Task: estimate the PBEsol on HSE06 geometries result for an Os dopant on a Si site (OsSi) in 4H-silicon carbide (4H polytype, charge -1, spin 1/2, on the hexagonal site of Si, about Cs symmetry, nucleus: C with 3 Si at 1.85 to 1.88 Å and 1 Os at 2.00 Å, 2.0 Å from the atom with the most spin, mean of 2 alike).
Answer: isotropic ¹³C hyperfine coupling constant -5.29 MHz, ¹³C anisotropic hyperfine parameter b (A∥ = a + 2b) 3.03 MHz and atomic spin population (Voronoi partitioning) 0.041 electrons

Task: estimate the r²SCAN on HSE06 geometries result for the Be–C complex (Be_{C}–Cᵢ) in cubic diamond (carbon) (charge -1, spin 1/2, about C1 symmetry, nucleus: C with 3 C at 1.51 to 1.53 Å and 1 Be at 1.65 Å, 2.25 Å from the atom with the most spin) (remark: this charge is never the stable one; in a test radical the isotropic part was over 25% off the all-electron value).
Answer: isotropic ¹³C hyperfine coupling constant 56.3 MHz and ¹³C anisotropic hyperfine parameter b (A∥ = a + 2b) 6.76 MHz